Compound  Space group  Case  Functional  Remark  Result  experiment
U2CuAuSn2 intermetallic  P-6m2, No. 187  gallium atom occupying a tin lattice site (next to 2 Au, 3 Cu and 6 U), 16.7% Ga doping  PBEsol  -  a 4.863 Å; c lattice constant 5.805 Å; average distance from the impurity site to the 11 nearest atoms 2.923 Å; ΔV_atom/V_atom -1.679 %  -
Ni2MgAsO6  R3, No. 146  silicon atom occupying an arsenic lattice site, 1/4 substitution  r2SCAN  -  a 4.891 Å; c lattice constant 13.53 Å; average distance from the impurity site to the 6 nearest atoms 1.798 Å; ΔV_atom/V_atom -1.520 %  -
CaCu2O3 (calcium copper oxide)  Pmmn, No. 59  palladium atom occupying a copper lattice site, 1/16 substitution  r2SCAN  doubtful: the k-mesh, or the interpolation on it, may be too coarse  a 4.089 Å; unit-cell parameter b 10.10 Å; c lattice constant 3.572 Å  -
IrPt2Ni9 intermetallic  P4/mmm, No. 123  -  PBEsol  -  a 3.591 Å; c lattice constant 10.76 Å  -
defect chalcopyrite CdAl2Se4  I-4  Ga substituting for Al (site 1 of 2), 1 in 10  r2SCAN  -  a 5.820 Å; c lattice constant 10.77 Å; average distance from the impurity site to the 4 nearest atoms 2.420 Å; ΔV_atom/V_atom 0.041 %  -
Fe2Co intermetallic  P-6m2, No. 187  -  PBEsol  -  a 2.426 Å; c lattice constant 11.57 Å; calculated density 9.602 g/cc; average nearest-neighbour interatomic distance 2.373 Å; minimum distance between any two atoms 2.362 Å  -
PtCuAl4 intermetallic  C2/m, No. 12  -  r2SCAN  -  a 13.66 Å; unit-cell parameter b 4.102 Å; c lattice constant 7.170 Å; calculated density 6.151 g/cc; average nearest-neighbour interatomic distance 2.509 Å; cell angle beta (conventional cell) 99.86 deg  -
TlCuMnSe2 (thallium copper manganese selenide)  I-4m2, No. 119  indium atom occupying a manganese lattice site, 1/5 substitution  r2SCAN  not the ground state  a 4.097 Å; c lattice constant 14.08 Å; average distance from the impurity site to the 8 nearest atoms 2.825 Å; ΔV_atom/V_atom 1.972 %  -
SrB2PtO6  R-3, No. 148  gallium atom occupying a boron lattice site, 1/8 substitution  HSE06  -  a 4.887 Å; c lattice constant 16.93 Å; average distance from the impurity site to the 3 nearest atoms 1.823 Å; ΔV_atom/V_atom 1.913 %  -
HfWSi  Pnma  -  r2SCAN  -  a 6.898 Å; unit-cell parameter b 3.504 Å; c lattice constant 8.151 Å  -
AlYGeO5  Pbam, No. 55  magnesium atom occupying an aluminum lattice site, 1/4 substitution  r2SCAN  -  a 7.220 Å; unit-cell parameter b 8.420 Å; c lattice constant 5.672 Å; average distance from the impurity site to the 6 nearest atoms 1.991 Å; ΔV_atom/V_atom 1.794 %  -
Ni3Cu intermetallic  R-3m, No. 166  -  PBEsol  -  a 2.460 Å; c lattice constant 24.22 Å; calculated density 9.405 g/cc; average nearest-neighbour interatomic distance 2.447 Å; minimum distance between any two atoms 2.442 Å  -
AuBaSbTe3  P21/m, No. 11  -  r2SCAN  -  a 9.282 Å; unit-cell parameter b 4.511 Å; c lattice constant 9.940 Å  -
GeTe  R-3m, No. 166  -  rVV10  -  a 4.129 Å; c lattice constant 24.41 Å; calculated density 5.535 g/cc; average nearest-neighbour interatomic distance 2.813 Å; average distance from Te to its 3 nearest neighbors 2.813 Å  GeTe (R3m): density 6.2 g/cm³ (approximate)
TaSn3S8 (tantalum tin sulfide)  P-3m1, No. 164  -  r2SCAN+D3(BJ)  -  a 3.587 Å; c lattice constant 23.77 Å  -
CaNi5Al7 intermetallic  C2, No. 5  -  r2SCAN  -  a 9.924 Å; unit-cell parameter b 8.431 Å; c lattice constant 4.963 Å  -
Co11Pd3Ni2 intermetallic  Pm, No. 6  -  r2SCAN  -  a 5.144 Å; unit-cell parameter b 4.102 Å; c lattice constant 9.144 Å  -
Ba3Hf2ZrO9 (barium hafnium zirconium oxide)  P-3m1, No. 164  chlorine atom occupying an oxygen lattice site (next to 1 Hf and 1 Zr), 1/18 substitution  r2SCAN  -  a 5.968 Å; c lattice constant 7.353 Å; average distance from the impurity site to the 2 nearest atoms 2.533 Å; ΔV_atom/V_atom 3.509 %  -
FeRhCu2  I-4m2  Zn substituting for Fe, 1 in 8  PBEsol  -  a 3.690 Å; c lattice constant 7.108 Å; average distance from the impurity site to the 12 nearest atoms 2.592 Å; ΔV_atom/V_atom 0.401 %  -
MgCd2S3 (magnesium cadmium sulfide)  Immm, No. 71  -  r2SCAN  -  a 3.802 Å; unit-cell parameter b 5.381 Å; c lattice constant 11.43 Å  -
Nb3ReSe8  -  Bi substituting for Nb (site 3 of 3) in a sheet, 1 in 9  PBEsol  -  a 3.399 Å; unit-cell parameter b 11.82 Å; vertical distance between the top and bottom atoms 3.476 Å; average distance from the impurity site to the 6 nearest atoms 2.828 Å; areal strain based on area per atom 2.582 %  -
CaBi2TiO6 (calcium bismuth titanium oxide)  R3, No. 146  hafnium atom occupying a bismuth lattice site (3-fold site), 1/6 substitution  HSE06  -  a 5.761 Å; c lattice constant 14.37 Å; average distance from the impurity site to the 3 nearest atoms 2.085 Å; ΔV_atom/V_atom -2.723 %  -
Ag3Ga2AlSe6 (silver gallium aluminum selenide)  I-4, No. 82  -  r2SCAN  -  a 6.007 Å; c lattice constant 32.93 Å; calculated density 5.387 g/cc; average nearest-neighbour interatomic distance 2.470 Å; average distance from Se to its 4 nearest neighbors 2.534 Å  -
Ca3Cu2O4Br2  I4/mmm  -  r2SCAN+D3(BJ)  -  a 3.832 Å; c lattice constant 23.39 Å  a = 3.865, c = 23.62 Å (powder)